Task: estimate the r²SCAN result for WMo4ReC6 (P-62m).
Answer: shear modulus G 285.4 GPa and E-modulus 687 GPa

Task: estimate the r²SCAN result for orthorhombic CrMnAlC (Pmma).
Answer: shear modulus G 119 GPa and E-modulus 281 GPa

Q: What does r²SCAN give for monoclinic ordered Mg0.25Zn0.75S (C2)?
A: The shear modulus G is 44 GPa and the E-modulus is 113 GPa.

Q: What does r2SCAN+rVV10 give for tetragonal ordered Ba0.2Ca0.8Te (I4/mmm)?
A: The shear modulus G is 24 GPa and the E-modulus is 60 GPa.

Q: What does r²SCAN give for tetragonal VSb2O4 (P42/mbc)?
A: The shear modulus G is 30 GPa and the E-modulus is 78 GPa.

Q: What does r²SCAN give for orthorhombic Y12Fe2Ru3Pb (Immm)?
A: The shear modulus G is 29 GPa and the E-modulus is 76 GPa.

Q: What does r2SCAN+U give for BaFe2(PO4)2 (P1)?
A: The shear modulus G is 42 GPa and the E-modulus is 105 GPa.

Task: estimate the r2SCAN+U+rVV10 result for crednerite (CuMnO2).
Answer: shear modulus G 43.1 GPa and E-modulus 117 GPa

Task: estimate the r2SCAN+U result for monoclinic CrMo2O6 (P21/c).
Answer: shear modulus G 96 GPa and E-modulus 251 GPa

Task: estimate the r2SCAN+U result for Ni2V2O7 (C2/c).
Answer: shear modulus G 35 GPa and E-modulus 93 GPa

Q: What does r²SCAN give for tetragonal Sr2N2S (P42/mmc)?
A: The shear modulus G is 36 GPa and the E-modulus is 90 GPa.

Task: estimate the r²SCAN result for Mg2Hf3Ta2N8H2 (R-3m).
Answer: shear modulus G 94.6 GPa and E-modulus 228 GPa

Task: estimate the r²SCAN result for dolomite-type SrMg(CO3)2.
Answer: shear modulus G 38 GPa and E-modulus 100 GPa

Task: estimate the r²SCAN result for ZrTi2Co (Cmcm).
Answer: shear modulus G 41 GPa and E-modulus 111 GPa

Task: estimate the r²SCAN result for tetragonal Nb2S (P4/nmm).
Answer: shear modulus G 50.4 GPa and E-modulus 124 GPa

Q: What does r2SCAN+U give for triclinic Fe7RuO12 (P1)?
A: The shear modulus G is 84 GPa and the E-modulus is 223 GPa.

Q: What does r2SCAN+rVV10 give for rhombohedral LuY5Cu6Ge6 (R3) (treated as non-magnetic)?
A: The shear modulus G is 54.1 GPa and the E-modulus is 136 GPa.

Task: estimate the r2SCAN+rVV10 result for BeSi2O5 (Ccc2).
Answer: shear modulus G 59 GPa and E-modulus 141 GPa

Q: What does r²SCAN give for tetragonal Mg5SiSb2 (I-4m2)?
A: The shear modulus G is 28 GPa and the E-modulus is 70 GPa.

Task: estimate the r2SCAN+U result for rhombohedral Mn2CrOsO6 (R3).
Answer: shear modulus G 83 GPa and E-modulus 219 GPa

Q: What does r²SCAN give for NiFeN (P4/mmm)?
A: The shear modulus G is 93 GPa and the E-modulus is 241 GPa.

Task: estimate the r²SCAN result for hexagonal Zr4PtB6 (P-6m2).
Answer: shear modulus G 128.2 GPa and E-modulus 321 GPa

Q: What does r²SCAN give for cubic Sc4Pt7Ge6 (Im-3m)?
A: The shear modulus G is 56 GPa and the E-modulus is 151 GPa.

Task: estimate the r²SCAN result for rhombohedral ScHf7NiPd9Sn8 (R3m).
Answer: shear modulus G 47 GPa and E-modulus 126 GPa